Computed values

P42/nmc-phase HfO<sub>2</sub> with 6.25% Al cation substitution, charge-compensated by vacancies on 1.56% of O sites, plus uncompensated vacancies on another 1.56% of O sites, cell and ions relaxed to zero stress, single Hf<sub>30</sub>Al<sub>2</sub>O<sub>62</sub> SQS cell; DFT (PBEsol) (remark: not checked against measurements; the tetragonal cell is distorted, and is tetragonal only on average; the cell is held, and may deform if free); mean electronic dielectric constant 5.22
gas-phase dissociation SnCl4(NMe3)⁺ (in loosely held pieces) → SnCl4⁺ + NMe3; ωB97M-V//ωB97X-D3(BJ) (remark: not checked against measurements); dissociation energy D_0 3.87 eV